fcc Au(111)/cubic NdSe(100) / r2SCAN+rVV10 / interfacial work of separation: 1.96 J/m2 / shortest distance across the interface: 2.87 Å / contact potential difference Φ(Au) − Φ(NdSe): 2.77 eV
zinc-blende ZnTe(110)/α-Bi2Ti4O11(201) / r2SCAN+rVV10 / interfacial work of separation: 0.273 J/m2 / shortest distance across the interface: 1.91 Å / interface dipole Δ: -0.767 eV
Fddd Ag2SO4(001) on P63mc ZnO(11-20) / r2SCAN+rVV10 with HSE06 band edges / VBO (Ag2SO4 relative to ZnO): 0.438 eV / CBO (Ag2SO4 relative to ZnO): 1.08 eV
orthorhombic Sr3P4(010)/trigonal CaMg2N2(0001) / r2SCAN+rVV10 with HSE06 band edges / VBO (Sr3P4 relative to CaMg2N2): -0.150 eV / CBO (Sr3P4 relative to CaMg2N2): -1.96 eV
film of C49 ZrSi2(010) on orthorhombic AlGaN2(100) [wurtzite (11-20)] / r2SCAN+rVV10 with HSE06 band edges (remark: this method failed a lab check: a barrier's change between two metals on one substrate) / barrier height ΦBn: 1.42 eV / barrier height ΦBp: 2.97 eV
Pm-3n Nb3Pt(100) on I-42d MgGeP2(001) / r2SCAN+rVV10 / shortest distance across the interface: 2.34 Å / interface dipole Δ: -0.219 eV
film of rock-salt TbTe(100) on cubic PbTiO3(100) / r2SCAN+rVV10 with HSE06 band edges (remark: this method failed a lab check: a barrier's change between two metals on one substrate; 4f levels left out) / barrier height ΦBn: -0.0825 eV / barrier height ΦBp: 2.79 eV
Y2TaPd9 (P4/mmm, No. 123) / r2SCAN meta-GGA / work of adhesion to MgO(001) (r2SCAN): 0.98 J/m2